First-principles data

- VScO3 (P63/mmc): HSE06 theoretical E_gap 2.87 eV
- NiCoAs (Pnma): MACE-MPA-0 (machine-learned potential) formation energy from the elements -0.21 eV atom⁻¹
- ReTi3Se8 (P-3m1): MACE-MPA-0 (machine-learned potential) (remark: doubtful: it includes the strain energy of another functional's geometry) formation energy from the elements -0.82 eV atom⁻¹
- AsS2 (P63/mmc): rev-vdW-DF2 theoretical E_gap 0.00 eV